Simulation summary

Within r²SCAN+rVV10, vanadium chromium sulfide (VCrS4) (#187) (keeping the MoCrS4 lattice) is found to have a D(E) averaged from about 0.2 eV below to about 0.2 eV above E_F of 0.346 states/eV per atom, a DOS spin polarization near E_F of 57.44 % and a maximum site-projected spin moment of 2.381 μ_B.

Within r2SCAN, BaCaNb2O6 (P4/mmm) (at 10 GPa) is found to have a D(E) averaged from about 0.2 eV below to about 0.2 eV above E_F of 0.237 states/eV per atom.

tantalum vanadium nitride (TaVN2) (#156) was studied in PW91, where its D(E) averaged from about 0.2 eV below to about 0.2 eV above E_F equals 0.444 states/eV per atom and its ⟨v_F⟩ equals 2.521 10⁵ m/s.

Within PBE, the Ir-Pt compound IrPt2 (#71) (+1% isotropic strain within the (001) plane) (remark: doubtful: the average over energy may be far from the value at the Fermi level itself, and can even change the other way) is found to have a D(E) averaged from about 0.2 eV below to about 0.2 eV above E_F of 1.734 states/eV per atom.

Within rSCAN, CsCl-type LaMg is found to have a D(E) averaged from about 0.2 eV below to about 0.2 eV above E_F of 1.023 states/eV per atom and a ⟨v_F⟩ of 3.464 10⁵ m/s.

SnGe2Si5 (P3m1) (+1.6% biaxial strain in the (0001) plane, other dimensions held) was studied in revTPSS, where its D(E) averaged from about 0.2 eV below to about 0.2 eV above E_F equals 0.120 states/eV per atom, its energy relative to the unstrained structure equals 0.532 meV per atom and its mean in-plane stress σ_∥ (positive = tensile) equals 2.931 GPa.

Within LDA, chromium molybdenum nitride (CrMoN2) (#164) (+2.4% biaxial (0001) strain at constant perpendicular cell length) (remark: doubtful) is found to have a D(E) averaged from about 0.2 eV below to about 0.2 eV above E_F of 0.684 states/eV per atom, a ⟨v_F⟩ of 4.246 10⁵ m/s, an energy relative to the unstrained structure of 26.67 meV per atom and a mean in-plane stress σ_∥ (positive = tensile) of 19.03 GPa.

the Co-Ni-Ti-Al compound CoNi2TiAl4 (#47) was studied in PBEsol, where its D(E) averaged from about 0.2 eV below to about 0.2 eV above E_F equals 0.670 states/eV per atom.